DFT results

crystal & symmetry & method & result \\
\hline
CuAg12Au3 & P4/mmm & r2SCAN & (ρλ)_max (worst transport axis) 10.3 ×10⁻¹⁶ Ω m² \\
intermetallic Dy$_{3}$Ga$_{5}$ & Pnma, no. 62 & r2SCAN & (ρλ)_max (worst transport axis) 37.8 ×10⁻¹⁶ Ω m² \\
Na2TlCdF8 & Pmmm & r2SCAN & (ρλ)_max (worst transport axis) 94.0 ×10⁻¹⁶ Ω m²; current spin polarization -100 % \\
Ca5Pd2Pt & I4/mcm & r2SCAN & (ρλ)_max (worst transport axis) 35.9 ×10⁻¹⁶ Ω m² \\
intermetallic BaAl$_{2}$ & P6/mmm, no. 191 & r2SCAN & (ρλ)_max (worst transport axis) 75.9 ×10⁻¹⁶ Ω m² \\
intermetallic Sc$_{2}$TiIr$_{3}$ & Cmmm, no. 65 & r2SCAN & (ρλ)_max (worst transport axis) 26.4 ×10⁻¹⁶ Ω m² \\
europium magnesium titanium oxide Eu$_{4}$MgTi$_{3}$O$_{12}$ & P-1, no. 2 & r2SCAN & (ρλ)_max (worst transport axis) 173 ×10⁻¹⁶ Ω m²; current spin polarization 100 % \\
Co$_{2}$Y$_{3}$B$_{2}$N$_{3}$ & I4/mmm, no. 139 & r2SCAN & (ρλ)_max (worst transport axis) 66.8 ×10⁻¹⁶ Ω m²; current spin polarization 6 % \\